Simulation summary

Within r²SCAN+rVV10, a gain peak (mostly the scissor of NH2 bonded to Si) in the infrared difference spectrum (after less before, reacting groups only, field normal to the surface, 20 cm-1 line width) of the step N-H* + Hf(NMe2)4 → N-Hf(NMe2)3* + HNMe2 on β-Si<sub>3</sub>N<sub>4</sub>(0001) with NH<sub>2</sub> and NH coverages of 6.0 and 6.0 nm⁻² (supercell cross-section 1.5 nm²) (remark: not checked against measurements; the product may have lower forms) is found to have an IR intensity gain per cell, expressed as a single line of equal peak height of 25 km/mol.
Within r²SCAN+rVV10, a gain peak (mostly the umbrella of CH3 bonded to C) in the infrared difference spectrum (after less before, reacting groups only, field normal to the surface, 20 cm-1 line width) of the step Hf(NEtMe)4 → Hf(NEtMe)3* + NEtMe* on bare Si(100), with buckled dimers (p(2×2)) (1.2 nm² cell) (remark: not checked against measurements; this method's intensities are noisy on Si and Ge, and weak ones by twofold or more; the product may have lower forms) is found to have an IR intensity gain per cell, expressed as a single line of equal peak height of 16 km/mol.
Within r²SCAN+rVV10, a gain peak (mostly the O-H stretch of OH bonded to two Al; the lower in wavenumber of 2 such) in the infrared difference spectrum (after less before, reacting groups only, field normal to the surface, 20 cm-1 line width) of the step O-H* + O-HfCl3* → (O)2HfCl2* + HCl (earlier: HfCl4 binds at O-H and loses Cl as HCl) on hydroxylated (0001) surface of α-Al<sub>2</sub>O<sub>3</sub> at a bridging OH coverage of 15.3 nm⁻² (supercell cross-section 1.4 nm²) (remark: not checked against measurements; the product may have lower forms) is found to have an IR intensity gain per cell, expressed as a single line of equal peak height of 11 km/mol.
Within r²SCAN+rVV10, a gain peak (mostly the antisymmetric deformation of CH3 bonded to N; the lower in wavenumber of 2 such) in the infrared difference spectrum (after less before, reacting groups only, field normal to the surface, 20 cm-1 line width) of the step N-H* + Hf(NMe2)4 → N-Hf(NMe2)3* + HNMe2 on AlN(10-10) slab with a single H adsorbed on every top-layer N and a single NH<sub>2</sub> on every top-layer Al (supercell cross-section 0.9 nm²) (remark: not checked against measurements; noisy force constants; the product may have lower forms) is found to have an IR intensity gain per cell, expressed as a single line of equal peak height of 5.3 km/mol.
Within r²SCAN+rVV10, a gain peak (mostly the bend of CH bonded to two C) in the infrared difference spectrum (after less before, reacting groups only, field normal to the surface, 20 cm-1 line width) of the step O-H* + SiPh(OMe)3 → O-SiPh(OMe)2* + MeOH on Q³ α-cristobalite SiO<sub>2</sub>(101) surface (4.9 SiOH nm⁻²) (supercell cross-section 1.6 nm²) (remark: not checked against measurements; the product may have lower forms) is found to have an IR intensity gain per cell, expressed as a single line of equal peak height of 7.3 km/mol.
Within r²SCAN+rVV10, a gain peak (mostly the Ge-H stretch of GeH bonded to three Ge) in the infrared difference spectrum (after less before, reacting groups only, field normal to the surface, 20 cm-1 line width) of the step SiH3* → SiH* + H2(g) (at two bonded surface atoms (Ge-SiH3 and Ge-H)) on otherwise H-covered Ge(110) (1.4 nm² cell) (remark: not checked against measurements; this method's intensities are noisy on Si and Ge, and weak ones by twofold or more; the product may have lower forms) is found to have an IR intensity gain per cell, expressed as a single line of equal peak height of 11 km/mol.
Within r²SCAN+rVV10, a gain peak (mostly the O-H stretch of OH bonded to Hf and Zn) in the infrared difference spectrum (after less before, reacting groups only, field normal to the surface, 20 cm-1 line width) of the step O-H* + ZnEt2 → O-ZnEt* + C2H6 on hydroxylated monoclinic HfO2(-111), with 2.3 terminal OH and 2.3 bridging OH per nm² (1.3 nm² cell) (remark: not checked against measurements; the product may have lower forms) is found to have an IR intensity gain per cell, expressed as a single line of equal peak height of 6.0 km/mol.